Computed values

PBEsol+DMFT run on Sc3NiZn2 [P-3m1], pressurized to 12 GPa finished: largest paramagnetic-state d-shell local moment at long times = 0.060 μB, largest instantaneous d-shell magnetic moment = 1.020 μB, ratio of the quasiparticle effective mass to the band mass = 1.054
HSE06+D3 run on MoF6 [P-31m], pressurized to 1 GPa finished: a-axis lattice constant = 4.930 Å, c = 4.643 Å, theoretical density = 3.567 g/cm3, average distance from each atom to its closest neighbor = 1.821 Å, minimum distance from Mo to its nearest neighbors = 1.821 Å, largest Mo–ligand distance in the first coordination shell = 1.821 Å; vs measured: MoF6 (orthorhombic, Pnma) at ambient pressure: density 3.519 g/cm³ (77.16 K)
r2SCAN meta-GGA run on YCuSi [P4/nmm] finished: lowest ω_opt(Γ) (< 0 if imaginary) = 106.9 cm⁻¹
HSE06 hybrid DFT run on Li2BeSiTe4 [P1], +4.5% biaxial strain in the (001) plane (remark: doubtful) finished: electron band mass = 0.62 mₑ
HSE06 hybrid DFT run on Co6PtGe4 [P3m1], -1.5% biaxial strain in the (0001) plane finished: calculated electronic band gap = 0.00 eV
DFT-LDA run on ordered Sn0.4Si0.2Ge0.4 [R3m] (remark: doubtful: it includes the strain energy of another functional's geometry) finished: ΔEf = 0.11 eV/atom
DFT (PBEsol) run on TaGe [P63/mmc] finished: cell volume per atom = 21.5 Å³ per atom
PET-OMat-S (machine-learned potential) run on CoAl2SO8 [Cmmm], +0.8% biaxial strain in the (001) plane finished: cell volume per atom = 8.8 Å³ per atom